{"formula": "ordered Ba₀.₅Sr₀.₅AgZn", "sg": "P-3m1, #164", "case": "(11-20) surface plane, 6.9 Å film", "xc": "r2SCAN", "specific surface energy [J/m^2]": 0.71}